Calculated properties

r2SCAN+rVV10 with HSE06 band edges run on ordered GeSe₀.₂₅S₀.₇₅ (space group P1̄), silver in an interstitial position (Agᵢ), alloy with an ordered atomic arrangement (remark: a lower state may be missing) finished: zero-phonon transition energy for hole capture by the q = -1 defect = 0.93 eV, structural relaxation energy after a defect of charge -1 captures a hole = 0.25 eV, PL FWHM (300 K, hole capture, initial charge -1) = 0.28 eV
ωB97M-V/SMD//B3LYP-D4 with no outer waters run on the aqueous conversion of [WO2(C6H5O3)(OH)2]⁻ (distorted octahedral, singlet, ligand bound by 1 carbonyl O and 1 phenolic O) to [WO3(C6H5O3)]⁻ (trigonal bipyramidal, singlet, ligand bound by 1 carbonyl O and 1 phenolic O), balanced by liquid water; ligand, in any protonation state: maltolate (remark: not checked against measurements) finished: standard Gibbs energy change (ΔG°, 25 °C) = 6.3 kJ/mol
LC-ωPBE-D3(BJ)/SMD//B3LYP-D4 run on the aqueous cleavage of the Si-N bond of Si(NHSiH3)2(NH2)-NHSiH3 (a cluster model of silicon nitride) by H3PO4 with H3O⁺, 3 further explicit waters, etchant at 1 mol/L, its parts already together, associative path (remark: this method missed its lab check) finished: G(reactant complex) − G(separated reactants) at 25 °C = -36.3 kJ/mol, activation free energy from the separated reactants to the first transition state (Si–O bond formation) at 25 °C = 1.1 kJ/mol, G(first intermediate, adduct) − G(separated reactants) at 25 °C = -31.6 kJ/mol, ΔG of TS2 vs. separated reactants (H transfer, 25 °C) = -28.8 kJ/mol, Gibbs free energy of the second intermediate (adduct) relative to the separated reactants at 25 °C = -55.2 kJ/mol, ΔG(separated reactants → Si-N cleavage TS3) at 25 °C = -34.1 kJ/mol
r2SCAN + T-matrix and Boltzmann transport run on rock-salt MgO, lead-for-magnesium substitution (Pb_Mg), 1E20 defects/cc, defect charge +2, free-carrier scattering off (remark: this method missed its lab check on dopants that give free carriers; the defect's scattering is probably a little low) finished: average defect scattering rate of 2 THz phonons from the force-constant difference alone = 0.11 ns⁻¹, average defect scattering rate of 3 THz phonons from the force-constant difference alone = 0.73 ns⁻¹, average defect scattering rate of 4 THz phonons from the force-constant difference alone = 2.6 ns⁻¹, average defect scattering rate of 6 THz phonons from the force-constant difference alone = 13 ns⁻¹, average defect scattering rate of 8 THz phonons from the force-constant difference alone = 78 ns⁻¹, average defect scattering rate of 12 THz phonons from the force-constant difference alone = 200 ns⁻¹
rev-vdW-DF2 run on the reaction Mo(PhMe)2* → Mo(PhMe)* + PhMe* on Mo(110) precovered with 9.1 O per nm², 1.75 nm² cell (remark: this method missed its lab check on clean surfaces' barriers; the barrier may be too high, as the path starts above the reactants' lowest state; the path may rise further; any barrier to entering the layer is left out; only an estimate, as no saddle converged) finished: saddle-point energy with respect to the gaseous reactant = -0.03 eV
r2SCAN on PBEsol geometries run on Ni₂Si (space group Pnma), random substitution of silicon by nickel, defect site fraction 6.2/100 overall, 19% on Si sites, spin-polarized with FM initial guess (remark: this functional tends to overestimate metals' moments) finished: Fermi-level DOS per atom = 0.55 states/(eV atom)
G0W0@ωB97X-D3(BJ)//ωB97X-D3(BJ) run on gaseous Bi(NH2)2, name: diamidobismuth (remark: not checked against measurements) finished: EB of occupied level 1 (numbered from the HOMO, degenerate levels grouped) = 7.0 eV, EB of occupied level 2 (numbered from the HOMO, degenerate levels grouped) = 8.9 eV, EB of occupied level 3 (numbered from the HOMO, degenerate levels grouped) = 9.3 eV, EB of occupied level 4 (numbered from the HOMO, degenerate levels grouped) = 10.0 eV, EB of occupied level 5 (numbered from the HOMO, degenerate levels grouped) = 10.5 eV, EB of occupied level 6 (numbered from the HOMO, degenerate levels grouped) = 11.3 eV
r2SCAN+rVV10 with HSE06 band edges run on ordered Mg₀.₅Zn₀.₅Se (space group P4̄m2), tungsten in an interstitial position (Wᵢ), alloy with an ordered atomic arrangement (remark: a lower state may be missing) finished: zero-phonon transition energy for hole capture by the q = +1 defect = 1.72 eV, structural relaxation energy after a defect of charge +1 captures a hole = 0.38 eV, mean phonon energy ħω for hole capture at q = +1 = 23 meV, lower-bound Huang-Rhys factor for capture of a hole by the defect with charge +1 = 16.6, classical activation energy for non-radiative capture of a hole by the defect with charge +1 = 1.20 eV, PL FWHM (300 K, hole capture, initial charge +1) = 0.34 eV
rev-vdW-DF2 run on AlH₃Cl* → AlH₃* + Cl* on the Al-terminated NiAl(100) surface (remark: this method missed its lab check) finished: activation energy from the adsorbed reactant = 0.29 eV
harmonic transition-state theory on optB88-vdW//rev-vdW-DF2 run on the reaction Sc(Me-amd)Cp2* → Sc(cyclo[CCHCHCHCH])(Me-amd)(Cp)* + H* on Al/Sc-terminated Al3Sc(111) precovered with 15.3 Al per nm², 2.03 nm² cell, Me-amd: N,N'-dimethylacetamidinate (remark: the same calculation in rev-vdW-DF2 missed its lab check on clean surfaces' barriers; the surface itself rearranges; the layer rearranges into a higher form than its reference, and a lower one may exist; the barrier may be too low, as DFT didn't follow the whole path; only an estimate, as no saddle converged; may be too fast, as any rise to the separated fragments isn't counted) finished: log10(kf/s⁻¹) at 200 °C = 5.0, log10(kf/s⁻¹) at 300 °C = 6.1, log10(kf/s⁻¹) at 400 °C = 6.9, log10 of the reactive sticking probability at 300 °C = -2.1
HISS + transition-state theory with a kT/h prefactor run on near-interface Si dangling bond backed by three O, SiO₂ on Si₀.₅Ge₀.₅(001) strained to Si, 3.6 Å into the amorphous SiO2 from interface 2, total charge 0, reaction: Si-H + HCl → Si-Cl + H2 (remark: one path at one site in one model; not checked against measurements) finished: log10(kf/s⁻¹) with zero-point energy correction at 125 °C = -9.5, log10(kf/s⁻¹) with zero-point energy correction at 400 °C = -0.1
PBEsol ΔSCF on r2SCAN geometries run on monoclinic HfO₂ (space group P2₁/c), yttrium-aluminum pair (Y_Hf–Al_Hf), charge -2, atom: O with 1 Al at 1.86 Å, 1 Hf at 2.07 Å and 1 Y at 2.24 Å, 1.9 Å from the defect (remark: such values missed their lab check) finished: oxygen 1s core-electron binding energy minus its value at the same site in the defect-free lattice = -0.93 eV, O 1s BE shift referenced to the mean over O sites in the pristine host = -1.17 eV